compound, space group, theory, remark, result
Zn(OH)2, P212121, DFT (r2SCAN), -, electronic permittivity by r2SCAN 2.60
F-43m NiMnSb(111) on P21/c Bi2O3(10-1), -, r²SCAN+rVV10, this method failed a lab check: work of separation, work of separation 1.64 J/m²
"film of Fm-3m SrS(100) on P4/nmm BaHfN2(001), coincidence cell 2", -, r²SCAN+rVV10, -, work of separation 0.394 J/m²; shortest distance across 2.88 Å; interface dipole 0.367 eV
R3m MoS2(0001) on top of P-3m1 Ge2Sb2Te5(0001), -, r²SCAN+rVV10 with HSE06 band edges, -, valence offset (film less substrate) -0.905 eV; conduction offset (film less substrate) 0.173 eV
"film of Fm-3m TiN(100) on Fm-3m NaF(100), coincidence cell 2", -, r²SCAN+rVV10, this method failed a lab check: work of separation, work of separation 0.345 J/m²
film of Fm-3m Au(110) on R3m BaTiO3(11-20), -, r²SCAN+rVV10 with HSE06 band edges, this method failed a lab check: a barrier's change between two metals on one substrate, electron barrier 0.807 eV; hole barrier 2.86 eV
"Pm-3m K3OI(110) on top of R-3c Al2O3(01-12), coincidence cell 2", -, r²SCAN+rVV10 with HSE06 band edges, -, valence offset (film less substrate) 5.56 eV; conduction offset (film less substrate) -0.285 eV
film of Pnma NiSi(011) on Pbcm CaNb2O4(011), -, r²SCAN+rVV10 with HSE06 band edges, this method failed a lab check: a barrier's change between two metals on one substrate, electron barrier 1.56 eV; hole barrier 0.530 eV
SnS2 on WS2, -, r²SCAN+rVV10 with HSE06 band edges, this method failed a lab check: barrier for holes, hole barrier from the lower sheet into the upper 1.52 eV
Re(0001)/TiN(110), -, r²SCAN+rVV10, -, work of separation 4.03 J/m²; work of adhesion (at most twice the metal's surface energy) 4.03 J/m²; contact angle 75.2 degrees; spacing 2.03 Å
film of Fm-3m ThSe(100) on P4/mcc TaTe4(100), -, r²SCAN+rVV10, -, work of separation 1.13 J/m²; shortest distance across 3.15 Å; contact potential -2.18 eV
"Cmcm NaAlF4(010) on Fd-3m C(100), fit 2", -, r²SCAN+rVV10 with HSE06 band edges, -, valence offset (film less substrate) -3.70 eV; conduction offset (film less substrate) 0.284 eV
"R-3m NaErS2(0001) on P63mc ZnO(0001)B, fit 2", -, r²SCAN+rVV10, -, work of separation 1.56 J/m²; shortest distance across 2.26 Å
Pt(001)/Sr-terminated SrZrO3(101), -, r²SCAN+rVV10, this method failed a lab check: a work of adhesion's change between two substrates, work of separation 1.54 J/m²; work of adhesion (at most twice the metal's surface energy) 1.54 J/m²; contact angle 113 degrees
film of P2_1/c As2Se3(010) on Pbam PbZrO3(100), -, r²SCAN+rVV10, -, work of separation 0.507 J/m²; shortest distance across 1.85 Å; interface dipole 0.676 eV
"R-3m NaHoS2(10-14) on Fd-3m Si(110), fit 3", -, r²SCAN+rVV10, -, work of separation 0.753 J/m²; shortest distance across 2.25 Å; interface dipole -1.89 eV
film of F-43m SiGe(110) on Pm-3m SrTiO3(110), -, r²SCAN+rVV10, -, work of separation 1.80 J/m²; shortest distance across 1.71 Å; interface dipole 1.21 eV
P63/mmc Sr(0001) on I4/mmm Ba4As2O(001), -, r²SCAN+rVV10, this method failed a lab check: work of separation, work of separation 0.530 J/m²
alumotantite (AlTaO4), -, DFT (r2SCAN), -, magnetic moment 0.0 μB/atom
film of P6_3/mmc Ti2InN(0001) on P2_1/c LaTaO4(001), -, r²SCAN+rVV10, this method failed a lab check: work of separation, work of separation 1.83 J/m²
Ba2Bi2O5, P21/c, DFT (r2SCAN), -, volume 19 Å³/atom
"film of Im-3m Na(100) on P-3m1 Sc2C(0001), coincidence cell 2", -, r²SCAN+rVV10, -, shortest distance across 3.36 Å; contact potential -1.58 eV
I4/mmm In(001) on P4/mmm TiAlN2(001) [rock salt (100)], -, r²SCAN+rVV10, -, work of separation 1.38 J/m²; shortest distance across 2.64 Å; contact potential 2.38 eV
film of Pn-3m SiC2N4(100) on P2_1/c Ba3P14(010), -, r²SCAN+rVV10, -, work of separation 1.12 J/m²; shortest distance across 1.64 Å; interface dipole 1.61 eV
Fm-3m KCl(100) on Fd-3m Si(100), -, r²SCAN+rVV10 with HSE06 band edges, -, valence offset (film less substrate) -3.55 eV; conduction offset (film less substrate) 1.93 eV
film of I4/mmm In(001) on R-3c Ni3C(10-14), -, r²SCAN+rVV10, -, work of separation 3.19 J/m²; shortest distance across 2.56 Å; contact potential -0.369 eV
"Fd-3m Si(110) on I41/amd HfSiO4(110), fit 2", -, r²SCAN+rVV10 with HSE06 band edges, -, valence offset (film less substrate) 5.21 eV; conduction offset (film less substrate) -0.960 eV
film of Fm-3m Rh(111) on P-3m1 CaMg2Bi2(0001), -, r²SCAN+rVV10, -, shortest distance across 2.61 Å; interface dipole 2.08 eV
Pnnm InS(100) on P-43m Cu3VSe4(110), -, r²SCAN+rVV10 with HSE06 band edges, -, valence offset (film less substrate) -0.981 eV; conduction offset (film less substrate) -0.790 eV
film of Pnma LaRhO3(110) on Pnnm RuP2(010), -, r²SCAN+rVV10, -, work of separation 2.21 J/m²; shortest distance across 1.54 Å; interface dipole -1.16 eV
film of R-3m RbHoO2(10-11) on F-43m GaAs(110), -, r²SCAN+rVV10, -, work of separation 0.833 J/m²; shortest distance across 1.86 Å; interface dipole -3.14 eV
Im-3 IrP3(100) on top of Fm-3m LaN(100), -, r²SCAN+rVV10 with HSE06 band edges, -, valence offset (film less substrate) 1.05 eV; conduction offset (film less substrate) 1.10 eV